Computed values

Formula, System, Method, Remark, Result
reaction HCOOH* → HCO* + OH* on Ru(0001) precovered with 3.1 Me-amd per nm², "1.59 nm² cell, Me-amd: N,N'-dimethylacetamidinate", optB88-vdW//rev-vdW-DF2, the same calculation in rev-vdW-DF2 missed its lab check on clean surfaces' barriers; any barrier to entering the layer is left out, apparent activation energy relative to the gas-phase reactant -0.04 eV
Si vacancy near the interface in a ZrO2/SiO2/Si(001) stack, "in Si, 1.7 Å from interface 1 (upper Si(001) face in contact with SiO2), site coordinated by 4 Si", r²SCAN, one site in one model; a nearby site is lower; a lower state of another sort isn't counted; the defect moves or rebonds away from this site; includes a wider rearrangement of the stack; the same calculation in HSE06 missed its lab check, U_eff = E(q+1) + E(q−1) − 2E(q) at q = 0 0.34 eV
Ga_Si point defect close to the interface of amorphous SiO2 on amorphous InGaZnO4, "4-coordinated site (all O) in amorphous SiO2, 1.0 Å away from interface 2", HSE, one site in one model, "net spin polarization N↑ − N↓ in charge state 0 1 Bohr magnetons; nearest-neighbor distance of the Ga atom, to O, charge state 0 1.809 angstrom; partial charge of the gallium atom from intrinsic atomic orbitals, charge state 0 1.22 e; largest local magnetic moment by Hirshfeld analysis, on O, charge state 0 0.71 Bohr magnetons"
gas-phase ligand-exchange reaction HfF4 + SiH2I2 → HfF3I + SiH2FI, -, ωB97X-D3(BJ), -, r_Hf–I (new bond in product 1) 2.67 angstrom; Mayer's bond order for the new hafnium-iodine bond in the first-listed product 1.11; q_Hirshfeld(Hf) in product 1 0.89 e; distance between the newly bonded Si and F atoms in the second product 1.60 angstrom; Mayer bond order (MBO) of the newly formed Si–F bond in the second product 1.11; net charge on Si in the second product from Hirshfeld population analysis 0.39 e